Computed values

[PBEsol] Pt2CoW [I4/mmm], NM calculation: cell parameter a = 3.766 Å, lattice constant c = 7.789 Å, density = 19.02 g/cm3, mean nearest-neighbour (NN) spacing = 2.663 Å
[r²SCAN] La2Mg2Sb2N [I4/mmm]: cell parameter a = 4.578 Å, lattice constant c = 16.14 Å, density = 5.734 g/cm3, mean nearest-neighbour (NN) spacing = 2.576 Å
[r²SCAN] Al3AgTi [P3m1], 5 GPa: cell parameter a = 4.264 Å, lattice constant c = 5.457 Å, density = 4.575 g/cm3, mean nearest-neighbour (NN) spacing = 2.588 Å, smallest first-neighbour distance of aluminum = 2.534 Å, maximum distance from Al to its first-shell neighbors = 3.054 Å
[r²SCAN] Ba2LaTaO6 [C2/m], +1% uniaxial strain along [100]: cell parameter a = 10.64 Å, b = 6.084 Å, lattice constant c = 6.180 Å, density = 7.054 g/cm3, mean nearest-neighbour (NN) spacing = 2.181 Å, smallest first-neighbour distance of lanthanum = 2.381 Å
[rVV10] C3Br6 [P-1]: cell parameter a = 7.574 Å, b = 7.947 Å, lattice constant c = 8.085 Å, density = 3.818 g/cm3, mean nearest-neighbour (NN) spacing = 1.776 Å
[PBEsol] Al4NiPtAgCo [Pmmm]: cell parameter a = 2.878 Å, b = 5.875 Å, lattice constant c = 6.264 Å, density = 8.287 g/cm3, mean nearest-neighbour (NN) spacing = 2.520 Å
[r²SCAN] Pd5Ni7Ti2Sc2 [I-42m], (001) biaxial strain, ε = -3%: cell parameter a = 5.156 Å, lattice constant c = 15.65 Å, density = 9.009 g/cm3, mean nearest-neighbour (NN) spacing = 2.565 Å, smallest first-neighbour distance of nickel = 2.551 Å, maximum distance from Ni to its first-shell neighbors = 2.742 Å
[r2SCAN+rVV10] TaHf2Se3Te3 [P3m1]: cell parameter a = 3.759 Å, lattice constant c = 19.67 Å, density = 7.985 g/cm3, mean nearest-neighbour (NN) spacing = 2.737 Å
[r2SCAN+D3(BJ)] CSe2 [Pbcn], at 6 GPa: cell parameter a = 5.516 Å, b = 7.047 Å, lattice constant c = 6.549 Å, density = 4.435 g/cm3, mean nearest-neighbour (NN) spacing = 1.685 Å, average distance from the Se site to its first coordination shell = 1.685 Å
[HSE06] Bi2Ca5O2 [P4/mmm], (001) biaxial strain, ε = +2.4%: cell parameter a = 4.905 Å, lattice constant c = 9.418 Å, density = 4.767 g/cm3, mean nearest-neighbour (NN) spacing = 2.595 Å, smallest first-neighbour distance of calcium = 2.249 Å, maximum distance from Ca to its first-shell neighbors = 2.479 Å
[r²SCAN] AgFr2Cl6 [Fm-3m], 3 GPa: cell parameter a = 9.908 Å, density = 5.235 g/cm3, mean nearest-neighbour (NN) spacing = 2.666 Å, smallest first-neighbour distance of chlorine = 2.427 Å, maximum distance from Cl to its first-shell neighbors = 2.427 Å, relative volume change = -13.48 %
[r²SCAN] silver gallium ditelluride (AgGaTe2) [Amm2]: cell parameter a = 8.930 Å, b = 8.833 Å, lattice constant c = 12.64 Å, density = 5.766 g/cm3, mean nearest-neighbour (NN) spacing = 2.663 Å, smallest first-neighbour distance of gallium = 2.615 Å; vs measured: AgGaTe2 (chalcopyrite, I-42d): density = 6.05 g/cm³ (X-ray)
[HSE06+D3] Ga2Al2In2Te5Se [Cm], uniaxial strain ε = +4.5% along [010]: cell parameter a = 17.49 Å, b = 4.291 Å, lattice constant c = 10.73 Å, density = 4.861 g/cm3, mean nearest-neighbour (NN) spacing = 2.614 Å, smallest first-neighbour distance of gallium = 2.423 Å
[HSE06] M-type lutetium orthotantalate, (100) biaxial strain, ε = +1%: cell parameter a = 6.934 Å, b = 10.98 Å, lattice constant c = 5.079 Å, density = 9.592 g/cm3, mean nearest-neighbour (NN) spacing = 1.956 Å, smallest first-neighbour distance of tantalum = 1.863 Å; vs measured: unstrained LuTaO4 (phase not stated): density = 9.75 g/cm³
[PBEsol] Sc3FeS6 [R-3], spins ferromagnetic: cell parameter a = 10.20 Å, lattice constant c = 12.62 Å, density = 3.357 g/cm3, mean nearest-neighbour (NN) spacing = 2.353 Å
[r²SCAN] cesium thallium trichloride (CsTlCl3) [Pm-3m]: cell parameter a = 5.510 Å, density = 4.403 g/cm3, mean nearest-neighbour (NN) spacing = 2.983 Å